Computed values

| compound | case | theory | remark | isotropic ⁶⁷Zn hyperfine coupling [MHz] | principal ⁶⁷Zn hyperfine value (smallest in size) [MHz] | principal ⁶⁷Zn hyperfine value (middle in size) [MHz] | principal ⁶⁷Zn hyperfine value (largest in size) [MHz] |
|---|---|---|---|---|---|---|---|
| amorphous Ga-Zn oxide (Ga:Zn = 1:2) | Zn atom (neighbours O at 1.95, 1.97, 1.97, 2.12 and 2.37 Å; nearest metal Zn at 2.69 Å; 4.79 Å from the defect) at an O vacancy holding one H (charge 0; as H on metal; the missing O was bonded to 1 Ga and 2 Zn; nearest metals Zn at 1.2 Å, Ga at 1.7 Å, Zn at 2.5 Å, Zn at 3.3 Å and Ga at 3.4 Å) | HSE06 on r²SCAN geometries | not checked against measurements; a learned potential made the glass; it may ionize in a larger cell; the isotropic part lacks core polarization; this form is never the stable one in HSE06 | 15.9 | 14.9 | 15.1 | 17.6 |
| amorphous phase of In-Ga-Zn-O with 1:1:4 cation stoichiometry | Zn atom (neighbours O at 2.05, 2.09, 2.09 and 2.21 Å; H at 1.89 Å; nearest metal Ga at 2.90 Å; 1.7 Å from the defect) at an O vacancy holding one H (charge 0; as H on metal; the missing O was bonded to 1 Ga and 2 Zn; nearest metals Zn at 1.7 Å, Ga at 1.8 Å, Zn at 2.1 Å, Zn at 3.1 Å and Zn at 3.2 Å) | LAK on r²SCAN geometries | not checked against measurements; a learned potential made the glass; it may ionize in a larger cell; the isotropic part lacks core polarization; this form is never the stable one in HSE06 | 15.6 | 10.2 | 11.6 | 24.9 |
| amorphous In-Ga-Zn oxide (In:Ga:Zn = 2:3:1) | Zn atom (neighbours O at 1.87, 1.93 and 1.99 Å; nearest metal Ga at 3.06 Å; 2.1 Å from the defect) at an O vacancy with one H 3.0 Å away (charge 0; as H on metal; the missing O was bonded to 2 Ga and 1 Zn; the metals nearest to the vacant site are Zn at 2.1 Å, In at 2.1 Å, In at 2.5 Å, Ga at 3.2 Å and Ga at 3.6 Å) | HSE06 on r²SCAN geometries | not checked against measurements; a learned potential made the glass; the isotropic part lacks core polarization; this form is never the stable one in HSE06 | 25.0 | 20.0 | 23.2 | 31.6 |
| amorphous GaZnO_x (Ga/Zn = 1/1) | Zn atom (neighbours O at 1.92, 1.99 and 2.04 Å; nearest metal Ga at 2.54 Å; 1.7 Å from the defect) at an O vacancy with one H 2.5 Å away (charge 0; as H on metal; the missing O was bonded to 1 Ga and 2 Zn; the metals nearest to the vacant site are Ga at 1.6 Å, Zn at 1.7 Å, Zn at 2.3 Å, Ga at 3.2 Å and Ga at 3.4 Å) | r²SCAN | not checked against measurements; a learned potential made the glass; the isotropic part lacks core polarization; this form is never the stable one in HSE06 | 363 | 348 | 352 | 388 |